PET-OMAD-S (machine-learned potential) predicts that Cu3TlS2 (space group P-3m1, #164) has a frequency of the lowest Γ-point optical mode (negative values denote imaginary frequencies) of 37.35 1/cm.
DFT-r2SCAN predicts that AlGa3N4 (space group R3m, #160) (uniaxial strain ∥ [11-20]: -0.8%) has a frequency of the lowest Γ-point optical mode (negative values denote imaginary frequencies) of 106.7 1/cm.
PET-OMAD-S (machine-learned potential) gives Y3MgN (space group Pm-3m, #221) (under biaxial strain of +3% in the (001) plane) a frequency of the lowest Γ-point optical mode (negative values denote imaginary frequencies) of 116.6 1/cm.
HISS+SOC predicts that AlIn4CuSe8 (space group P-42m, #111) has a frequency of the lowest Γ-point optical mode (negative values denote imaginary frequencies) of 47.11 1/cm.
DFT-r2SCAN predicts that orthorhombic tantalum(V) nitride has a frequency of the lowest Γ-point optical mode (negative values denote imaginary frequencies) of 87.30 1/cm, a direction-averaged lattice contribution to the thermal conductivity at 300 K of 13.83 W/mK and an average lattice thermal conductivity of the isotopically pure crystal at 300 K of 13.83 W/mK.
DFT-PBEsol predicts that SnGa4 (space group C2/m, #12) has a frequency of the lowest Γ-point optical mode (negative values denote imaginary frequencies) of 57.26 1/cm.
DFT-r2SCAN gives SrGeO2 (space group Pmmn) a frequency of the lowest Γ-point optical mode (negative values denote imaginary frequencies) of 65.70 1/cm, a mean high-frequency relative permittivity of 3.621 and a zero-frequency electronic refractive index (directional average) of 1.903.
DFT-PBEsol gives ScGa2AlN4 (space group Cmmm) a frequency of the lowest Γ-point optical mode (negative values denote imaginary frequencies) of 141.9 1/cm.
DFT-r2SCAN gives BiInRb2 (space group Cmcm, #63) (cell parameters taken from Rb2AuBi) a frequency of the lowest Γ-point optical mode (negative values denote imaginary frequencies) of -78.67 1/cm.
HISS predicts that CuIr4Ta3 (space group Pmmm, #47) has a frequency of the lowest Γ-point optical mode (negative values denote imaginary frequencies) of 75.70 1/cm.
DFT-r2SCAN gives tetragonal zircon BVO (under biaxial strain of +0.75% in the (001) plane) a frequency of the lowest Γ-point optical mode (negative values denote imaginary frequencies) of 63.79 1/cm.
DFT-PBEsol predicts that AlCuN (space group P4/nmm) (at 12 GPa) has a frequency of the lowest Γ-point optical mode (negative values denote imaginary frequencies) of 111.4 1/cm.
DFT-HSE06 predicts that VMo3 (space group P4/mmm) has a frequency of the lowest Γ-point optical mode (negative values denote imaginary frequencies) of 184.1 1/cm.
DFT-PBEsol predicts that TiMo3C2Ge2 (space group P3m1, #156) has a frequency of the lowest Γ-point optical mode (negative values denote imaginary frequencies) of 87.90 1/cm, a phonon-limited basal-plane resistivity at 300 K of 26.95 μΩ-cm, a c-axis resistivity due to electron-phonon scattering at 300 K of 53.69 μΩ-cm, an electron-phonon coupling parameter of 0.636 and an electron MFP at 300 K of 4.124 nm.
PET-OMat-S (machine-learned potential) gives CaSrO4 (space group C2, #5) a frequency of the lowest Γ-point optical mode (negative values denote imaginary frequencies) of 124.8 1/cm, a direction-averaged lattice contribution to the thermal conductivity at 300 K of 4.863 W/mK and an average lattice thermal conductivity of the isotopically pure crystal at 300 K of 4.882 W/mK.
PET-MAD-S 1.6+D3(BJ) (machine-learned potential) predicts that Y2MgTe4 (space group R-3m, #166) has a frequency of the lowest Γ-point optical mode (negative values denote imaginary frequencies) of 32.57 1/cm.
DFT-r2SCAN gives LaCaAsTe (space group R3m, #160) (cell parameters taken from CaLaAsSe) a frequency of the lowest Γ-point optical mode (negative values denote imaginary frequencies) of 109.4 1/cm, a mean high-frequency relative permittivity of 9.301 and a zero-frequency electronic refractive index (directional average) of 3.050.
DFT-PBEsol predicts that V2Nb3TaC3 (space group P3m1, #156) has a frequency of the lowest Γ-point optical mode (negative values denote imaginary frequencies) of 41.77 1/cm.
DFT-PBEsol predicts that CuIrTi (space group Cmcm, #63) has a frequency of the lowest Γ-point optical mode (negative values denote imaginary frequencies) of 17.83 1/cm.
MACE-MPA-0 (machine-learned potential) gives Cu3Mg2Sb (space group R-3m, #166) a frequency of the lowest Γ-point optical mode (negative values denote imaginary frequencies) of 54.00 1/cm.
SevenNet-l3i5 (machine-learned potential) gives Co2ZrLaSi2 (space group P-3m1, #164) (under biaxial strain of -3% in the (0001) plane) a frequency of the lowest Γ-point optical mode (negative values denote imaginary frequencies) of 89.18 1/cm.
r²SCAN+D3(BJ) gives Rb2SiP2 (space group Ibam, #72) a frequency of the lowest Γ-point optical mode (negative values denote imaginary frequencies) of 61.48 1/cm, a mean high-frequency relative permittivity of 4.977 and a zero-frequency electronic refractive index (directional average) of 2.231.
PET-OMat-S (machine-learned potential) gives ZrSnSe4 (space group I-4, #82) a frequency of the lowest Γ-point optical mode (negative values denote imaginary frequencies) of 38.23 1/cm, a direction-averaged lattice contribution to the thermal conductivity at 300 K of 0.603 W/mK, an in-plane (⊥ c) lattice thermal conductivity at 300 K of 0.566 W/mK, a c-axis phonon thermal conductivity κ_ph at T = 300 K of 0.676 W/mK and an average lattice thermal conductivity of the isotopically pure crystal at 300 K of 0.606 W/mK.
PET-OMat-S (machine-learned potential) gives Y2FeZnC (space group P4/mmm) (+3.6% uniaxial strain along [110], other dimensions held) a frequency of the lowest Γ-point optical mode (negative values denote imaginary frequencies) of 47.48 1/cm.
DFT (LDA) predicts that NaBC (space group P-6m2, #187) has a frequency of the lowest Γ-point optical mode (negative values denote imaginary frequencies) of 235.6 1/cm.
PET-OMat-S (machine-learned potential) gives Sc3CoIn2 (space group P4/mmm) (+2.4% biaxial strain in the (110) plane, other dimensions held) a frequency of the lowest Γ-point optical mode (negative values denote imaginary frequencies) of 64.20 1/cm.
MACE-MPA-0 (machine-learned potential) predicts that 1T-palladium diselenide (uniaxial strain ∥ [0001]: -2%) has a frequency of the lowest Γ-point optical mode (negative values denote imaginary frequencies) of 96.34 1/cm.
DFT-r2SCAN predicts that NiCu2 (space group C2/m) (on the lattice of PtCu2) has a frequency of the lowest Γ-point optical mode (negative values denote imaginary frequencies) of 108.6 1/cm.
HSE06+D3(BJ) predicts that InSbS3 (space group Cmc21, #36) (uniaxial strain ∥ [010]: +2.4%) has a frequency of the lowest Γ-point optical mode (negative values denote imaginary frequencies) of 33.28 1/cm.
DFT-r2SCAN predicts that AlIn3P4 (space group Amm2, #38) has a frequency of the lowest Γ-point optical mode (negative values denote imaginary frequencies) of 56.78 1/cm, a direction-averaged lattice contribution to the thermal conductivity at 300 K of 31.59 W/mK and an average lattice thermal conductivity of the isotopically pure crystal at 300 K of 31.74 W/mK.
PET-OMAD-S (machine-learned potential) gives Al3SbTe2 (space group Immm, #71) a frequency of the lowest Γ-point optical mode (negative values denote imaginary frequencies) of 73.13 1/cm.
rVV10 predicts that Sn2PtPdS8 (space group P-1, #2) has a frequency of the lowest Γ-point optical mode (negative values denote imaginary frequencies) of 70.12 1/cm.